Computed values

polar Pca2₁ ZrO2 with cation-site fractions of 6.25% Al and 6.25% Ta, (001) film with εxx = εyy = -2% in the film plane, one quasirandom Zr28Al2Ta2O64 supercell, monodomain, index 1 for the long axis, index 3 for the polarization direction relative to fluorite by r2SCAN meta-GGA (remark: not checked against measurements; functionals disagree widely) => out-of-plane d33,f of a substrate-clamped film -1.40 pm/V
Mg-doped polar orthorhombic ZrO2 (Pca2₁) with Mg on 6.25% of cation sites and charge-compensating vacancies on 3.12% of O sites, (001) film with εxx = εyy = 0% in the film plane, one quasirandom Zr30Mg2O62 supercell, monodomain, index 1 for the long axis, index 3 for the polarization direction relative to fluorite by DFT (PBEsol) (remark: not checked against measurements) => out-of-plane d33,f of a substrate-clamped film -0.52 pm/V